| crystal | symmetry | system | theory | remark | result |
|---|---|---|---|---|---|
| monolayer ZrSe2 on a polar monolayer of α-In2Se3-type Ga2Se3 | - | 1×1 on 1×1 cells, the polar layer strained to fit, the polar layer's dipole towards ZrSe2, which lies on its fourfold side | r²SCAN+rVV10 | not checked against measurements; rough, as the gap is nearly or fully closed | interlayer binding energy 16.88 meV/Å²; interlayer spacing between the facing atomic planes 3.140 Å; electron transfer from the polar layer to ZrSe2 2.18 ×10¹² cm⁻² |
| gaseous Se(SH) | - | name: (sulfanyl)selenium | ωB97M-V//ωB97X-D3(BJ) | - | Se 4p share of the orbital emptied by vertical ionization 92 %; root-mean-square radius of the orbital emptied by vertical ionization 1.5 Å |
| the gas-phase dissociative electron attachment e⁻ + CHF2Br → CHFBr⁻ + F | - | - | B2GP-PLYP-D3(BJ)//ωB97X-D3(BJ) | not checked against measurements | thermochemical threshold energy at 0 K 3.65 eV |
| W at the Σ11 (113)[1-10] symmetric tilt grain boundary in bcc Mo | - | substituting for Mo, 1.01 solute atoms per nm² | DFT-r2SCAN | the solute's site lies off the boundary plane | shortest W-Mo distance 2.67 Å; Bader charge of the W solute -0.14 e; expansion normal to the boundary, relative to the clean one 0.00 Å |
| single Ni_Si defect 1.9 Å beneath the Si-terminated TaSi$_2$(10-12) surface | - | - | RPBE on rescaled rev-vdW-DF2 geometries | the same calculation in rev-vdW-DF2 missed its lab check on pure metals | substitution energy (Ni taken from ferromagnetic solid Ni, Si returned to solid Si) 0.81 eV; segregation energy (from the like site 4.2 Å deep, negative if this site is favored) -0.15 eV |
| gaseous InCl2(OMe) | - | name: dichloro(methoxo)indium | r²SCAN-D4//ωB97X-D3(BJ) | not checked against measurements | vertical ionization energy 10.03 eV; adiabatic ionization energy 9.35 eV; vertical electron affinity 0.90 eV; adiabatic electron affinity 2.22 eV; anion vertical detachment energy 3.31 eV |
| dissociation of adsorbed CHCHC into adsorbed CCHC and H on O-precovered Rh(111) (7.9 O atoms per nm²) | - | 1.01 nm² surface supercell | rev-vdW-DF2 | not checked against measurements; the layer rearranges into a higher form than its reference, and a lower one may exist; the search may have missed a lower arrangement of the layer | reaction energy (each species adsorbed separately) 0.63 eV |
| c-Si | - | In-vacancy complex, lowest-energy structure on the migration pathway | DFT-r2SCAN | this method missed its lab check | relaxation volume (charge 0) -11.5 Å³ |
| Al(CH$_2$CHCH$_2$)Cl$_2$ adsorbed on the Al/Ir termination of IrAl(110) | - | - | rev-vdW-DF2 | this method missed its lab check | adsorption energy (negative if bound) -2.89 eV; formation energy (against Al(s), CH4(g), HCl(g) and H2(g)) -1.64 eV |
| scandium-doped HfO$_2$, monoclinic P21/c polymorph, 6.25% cation-site substitution, 1.56% of O sites vacant as compensation | - | in-plane lattice fixed to the polar phase's (001) plane at +1% biaxial strain, most stable orientation of this phase, one Hf$_{30}$Sc$_2$O$_{63}$ special quasirandom structure | r²SCAN+rVV10 | - | monoclinic angle 99.1 degrees; volume per cation site 34.42 Å³; mean in-plane stress (positive if tensile) 3.4 GPa |
| AlV$_2$C | P6$_3$/mmc | vacancy-mediated migration of Ru, substitutional on the Al site, paired with V_Al | optB86b-vdW on r²SCAN geometries | the same calculation in r2SCAN missed its lab check | activation energy of diffusion at a fixed vacancy concentration 1.09 eV |
| In at the Σ9 (221)[1-10] symmetric tilt grain boundary in fcc Cu | - | one solute atom per 0.77 nm² | DFT-r2SCAN | not checked against measurements | free-surface segregation energy from a substitutional site in bulk Cu (negative if bound) (solute left where the cleavage finds it) -1.19 eV |